DFT results

According to DFT-HSE06, Na6TaNbSe8 (space group #81) has a total magnetic moment per atom of 0.00 μB per atom. At the DFT-r2SCAN level, CaCo12B6 (space group #166) shows a total magnetic moment per atom of 0.54 μB per atom. According to r2SCAN+rVV10, RbScF4 (space group Cmcm) has a total magnetic moment per atom of 0.00 μB per atom. At the DFT-r2SCAN level, LaCl (space group #166) shows a total magnetic moment per atom of 0.47 μB per atom. At the DFT-r2SCAN level, LaAu5Sb2 (space group R3) shows a total magnetic moment per atom of 0.00 μB per atom. According to DFT-r2SCAN, NaFe4Sb12 skutterudite has a total magnetic moment per atom of 0.00 μB per atom. According to DFT-r2SCAN, Er5Rh2Zn2 (space group #139) (remark: 4f moments left out) has a total magnetic moment per atom of 0.00 μB per atom. At the DFT-r2SCAN level, TiAl (space group Pmma) shows a total magnetic moment per atom of 0.00 μB per atom. According to r2SCAN+rVV10, CuHgSbTeSe2 (space group #36) has a total magnetic moment per atom of 0.00 μB per atom. At the r2SCAN+rVV10 level, Ca3C3Cl2 (space group #12) shows a total magnetic moment per atom of 0.00 μB per atom. According to DFT-r2SCAN, YScCu2Zn (space group P42/mnm) has a total magnetic moment per atom of 0.05 μB per atom. According to r2SCAN+rVV10, Ca4Ni3C18 (space group #164) (remark: the magnetic order is undecided) has a total magnetic moment per atom of 0.03 μB per atom. According to DFT-r2SCAN, Nb2VCAs (space group #63) has a total magnetic moment per atom of 0.00 μB per atom. According to PBE0, K2TlCl3 (space group Cmmm) has a total magnetic moment per atom of 0.00 μB per atom. According to DFT-PBE, Ta3Rh5B2 (space group #127) has a total magnetic moment per atom of 0.00 μB per atom. At the DFT-r2SCAN level, TiMnCo2As2 (space group Pmn21) (remark: the magnetic order is undecided) shows a total magnetic moment per atom of 0.00 μB per atom. At the DFT-r2SCAN level, NaNbO3 (space group #140) shows a total magnetic moment per atom of 0.00 μB per atom. According to r2SCANh, PbS2O6 (space group #148) has a total magnetic moment per atom of 0.00 μB per atom. According to DFT-PBEsol, LaRh3ZnSi (space group #187) has a total magnetic moment per atom of 0.00 μB per atom. According to DFT-PBEsol, Tl2HgBr4 (space group Pbam) has a total magnetic moment per atom of 0.00 μB per atom. At the DFT-PBE level, Li6AlSi (space group #166) shows a total magnetic moment per atom of 0.00 μB per atom. According to DFT-r2SCAN, GaO (space group #12) has a total magnetic moment per atom of 0.00 μB per atom. At the DFT-r2SCAN level, Ca2C3 (space group Pnnm) shows a total magnetic moment per atom of 0.00 μB per atom. At the r2SCAN+D4 level, ZrCl2 (space group P3m1) shows a total magnetic moment per atom of 0.00 μB per atom. According to DFT-r2SCAN, CuGaSi2P4 (space group I-42m) has a total magnetic moment per atom of 0.00 μB per atom. At the DFT-r2SCAN level, AlVO4 (space group #216) shows a total magnetic moment per atom of 0.00 μB per atom. At the r2SCAN+rVV10 level, Sr3AsCl3 (space group #221) shows a total magnetic moment per atom of 0.00 μB per atom. According to r2SCAN+rVV10, CsKPt2Te4 (space group #8) has a total magnetic moment per atom of 0.00 μB per atom. At the DFT-PBE level, YAlSi (space group #63) shows a total magnetic moment per atom of 0.00 μB per atom. According to DFT-r2SCAN, Sr3P2S8 (space group #147) has a total magnetic moment per atom of 0.00 μB per atom. At the r2SCAN+rVV10 level, TaCl4 (space group #12) shows a total magnetic moment per atom of 0.00 μB per atom. According to DFT-r2SCAN, KCr3V2S8 (space group #12) (remark: the magnetic order is undecided) has a total magnetic moment per atom of 0.50 μB per atom.